{"formula": "Ta4Rh4As3P", "sg": "Pm", "xc": "PET-OMat-S (machine-learned potential)", "shear modulus (Hill average) [GPa]": 48.12, "Young's modulus (Hill average) [GPa]": 133.9, "Poisson's ratio (Hill average)": 0.391, "longitudinal speed of sound in a polycrystal [km/s]": 4.621, "transverse speed of sound in a polycrystal [km/s]": 1.956, "elastic Debye temperature [K]": 265.2}
{"formula": "Mn2FeGa", "sg": "F-43m", "xc": "PET-OMat-S (machine-learned potential)", "shear modulus (Hill average) [GPa]": 76.18, "Young's modulus (Hill average) [GPa]": 199.8, "elastic constant C11 [GPa]": 225.2, "elastic constant C12 [GPa]": 151.7, "elastic constant C44 [GPa]": 123.6, "Poisson's ratio (Hill average)": 0.311}
{"formula": "Al5Sb4As", "sg": "R-3m", "xc": "PET-OMAD-S (machine-learned potential)", "shear modulus (Hill average) [GPa]": 27.43, "Young's modulus (Hill average) [GPa]": 72.25, "elastic constant C11 [GPa]": 101.3, "elastic constant C12 [GPa]": 40.23, "elastic constant C13 [GPa]": 53.45, "elastic constant C33 [GPa]": 95.09}
{"formula": "CoCu3", "sg": "Cmmm", "xc": "EAM (force field)", "shear modulus (Hill average) [GPa]": 55.52, "Young's modulus (Hill average) [GPa]": 146.0, "Poisson's ratio (Hill average)": 0.315, "longitudinal speed of sound in a polycrystal [km/s]": 4.802, "transverse speed of sound in a polycrystal [km/s]": 2.498, "elastic Debye temperature [K]": 367.2}
{"formula": "K2Li2HfTe4", "sg": "C2/m", "xc": "PET-OMAD-S+D3(BJ) (machine-learned potential)", "shear modulus (Hill average) [GPa]": 18.91, "Young's modulus (Hill average) [GPa]": 47.09, "Poisson's ratio (Hill average)": 0.245, "longitudinal speed of sound in a polycrystal [km/s]": 3.236, "transverse speed of sound in a polycrystal [km/s]": 1.881, "elastic Debye temperature [K]": 207.2}
{"formula": "ZnFe2CrO6", "sg": "R3", "xc": "MACE-MPA-0 (machine-learned potential)", "shear modulus (Hill average) [GPa]": 51.66, "Young's modulus (Hill average) [GPa]": 137.8, "elastic constant C11 [GPa]": 229.5, "elastic constant C12 [GPa]": 110.4, "elastic constant C13 [GPa]": 84.36, "elastic constant C33 [GPa]": 227.4}
{"formula": "FePtPdCu", "sg": "I-4m2", "xc": "MACE-MPA-0 (machine-learned potential)", "shear modulus (Hill average) [GPa]": 77.99, "Young's modulus (Hill average) [GPa]": 206.1, "elastic constant C11 [GPa]": 262.0, "elastic constant C12 [GPa]": 140.5, "elastic constant C13 [GPa]": 167.9, "elastic constant C33 [GPa]": 253.1}
{"formula": "LiVRuSi", "sg": "F-43m", "xc": "PET-OMat-S (machine-learned potential)", "shear modulus (Hill average) [GPa]": 89.42, "Young's modulus (Hill average) [GPa]": 228.2, "elastic constant C11 [GPa]": 239.8, "elastic constant C12 [GPa]": 135.1, "elastic constant C44 [GPa]": 128.0, "Poisson's ratio (Hill average)": 0.276}
{"formula": "ZrTa3Si3Ge", "sg": "Pm", "xc": "PET-OMat-S (machine-learned potential)", "shear modulus (Hill average) [GPa]": 75.73, "Young's modulus (Hill average) [GPa]": 197.4, "Poisson's ratio (Hill average)": 0.303, "longitudinal speed of sound in a polycrystal [km/s]": 5.160, "transverse speed of sound in a polycrystal [km/s]": 2.741, "elastic Debye temperature [K]": 359.7}
{"formula": "LuCrB4", "sg": "Cmmm", "xc": "PET-OMat-S (machine-learned potential)", "shear modulus (Hill average) [GPa]": 205.3, "Young's modulus (Hill average) [GPa]": 468.9, "Poisson's ratio (Hill average)": 0.142, "longitudinal speed of sound in a polycrystal [km/s]": 7.863, "transverse speed of sound in a polycrystal [km/s]": 5.080, "elastic Debye temperature [K]": 786.5}
{"formula": "AlPS2Se2", "sg": "P1", "xc": "MACE-MPA-0 (machine-learned potential)", "shear modulus (Hill average) [GPa]": 12.36, "Young's modulus (Hill average) [GPa]": 30.62, "Poisson's ratio (Hill average)": 0.239, "longitudinal speed of sound in a polycrystal [km/s]": 3.450, "transverse speed of sound in a polycrystal [km/s]": 2.020, "elastic Debye temperature [K]": 226.3}
{"formula": "Mn2Fe3Pt2Ni3", "sg": "P4/mmm", "xc": "PET-OMat-S (machine-learned potential)", "remark": "not the ground state", "shear modulus (Hill average) [GPa]": 69.54, "Young's modulus (Hill average) [GPa]": 183.9, "elastic constant C11 [GPa]": 267.1, "elastic constant C12 [GPa]": 77.61, "elastic constant C13 [GPa]": 158.3, "elastic constant C33 [GPa]": 244.0}
{"formula": "CoCu5Al4", "sg": "P3m1", "xc": "SevenNet-l3i5 (machine-learned potential)", "shear modulus (Hill average) [GPa]": 40.55, "Young's modulus (Hill average) [GPa]": 110.5, "elastic constant C11 [GPa]": 199.3, "elastic constant C12 [GPa]": 129.6, "elastic constant C13 [GPa]": 89.48, "elastic constant C33 [GPa]": 191.0}
{"formula": "InYPd5AsP", "sg": "P4mm", "xc": "MACE-MPA-0 (machine-learned potential)", "shear modulus (Hill average) [GPa]": 27.78, "Young's modulus (Hill average) [GPa]": 76.86, "elastic constant C11 [GPa]": 153.9, "elastic constant C12 [GPa]": 72.28, "elastic constant C13 [GPa]": 99.29, "elastic constant C33 [GPa]": 139.0}
{"formula": "FeSb2O6", "sg": "P-31m", "xc": "PET-OMat-S (machine-learned potential)", "shear modulus (Hill average) [GPa]": 47.72, "Young's modulus (Hill average) [GPa]": 125.6, "elastic constant C11 [GPa]": 251.4, "elastic constant C12 [GPa]": 129.8, "elastic constant C13 [GPa]": 55.33, "elastic constant C33 [GPa]": 129.7}
{"formula": "Be2HgZn2Te5", "sg": "I-4m2", "xc": "PET-MAD-S 1.6+D3(BJ) (machine-learned potential)", "shear modulus (Hill average) [GPa]": 26.81, "Young's modulus (Hill average) [GPa]": 68.37, "elastic constant C11 [GPa]": 91.17, "elastic constant C12 [GPa]": 20.08, "elastic constant C13 [GPa]": 39.19, "elastic constant C33 [GPa]": 77.18}